Simulation summary

Compound	Space group	System	Theory	Magnetic moment [μB per atom]	expt.
Na2IrF6	P-31m, no. 162	-	PBEsol	0.11	-
Fe4Pt5Ni	P4/mmm, no. 123	at 1.5 GPa	LAK	1.58	-
CeAgCd2	Fm-3m	-	OFR2	0.26	-
Ir2Co3PtAl2	Pmmm, no. 47	-	HSE06	0.88	-
Ni	Pm-3n, no. 223	-	r²SCAN-L	0.62	Ni (fcc, Fm-3m): saturation moment per atom 0.62 μB
FeRu7	Fm-3m	-	SOGGA	0.17	-
C10H8Cl2CuI2N2	P-1, no. 2	-	PBEsol+SOC	0.04	-
Sr8Ir4Fe3Co	R3m, no. 160	on the lattice of Sr8Ir4CoPt3	PBEsol	0.63	-